ωB97X-D3(BJ) gives the transition state of the gas-phase ligand exchange Co(acac)2 + BCl3 → Co(acac)Cl + BCl2OC(CH3)(CHC(CH3)(O)) (quartet path, step 2 of 2; acac: acetylacetonate) a B–O separation for the bond created by the reaction of 1.37 Å and a bond order (Mayer) of the B–O bond formed on going from reactants to products of 1.26.

B3LYP-D4/C-PCM gives the first transition state in the aqueous cleavage of the B-O bond of B(OH)2-OSi(OH)3 (a cluster model of borosilicate glass) by acid hydrolysis with H3O⁺ (6 further explicit waters, etchant at 1 mol/L, associative path; at this point: B-O forms) a B–O(leaving group) distance of 1.385 Å, an abs(ν_imag) of 214 cm^-1, a forming B–O bond distance of 2.044 Å and a ∠(incoming group···central atom–leaving group) of 99 degrees.

ωB97X-D3(BJ) gives the transition state of the gas-phase ligand exchange MoO2(acac)2 + BCl3 → MoO2(acac)Cl + BCl2OC(CH3)(CHC(CH3)(O)) (singlet path; acac: acetylacetonate) a forming B–O bond length of 1.37 Å and a Mayer bond order of the forming B-O bond of 1.26.

ωB97X-D3(BJ) predicts that the homogeneous gas-phase protolytic reaction between BCl3 and CH3CH2OH producing BCl2OCH2CH3 and HCl has a r(B–O) for the bond formed in the first product of 1.33 Å, a Mayer bond order of the new B-O bond in the first product of 1.50, a net atomic charge of B in the first product by Hirshfeld partitioning of 0.21 e, a H-Cl bond length in the second product (bond formed by the reaction) of 1.28 Å and a Mayer's bond order for the new hydrogen-chlorine bond in the second-listed product of 0.99.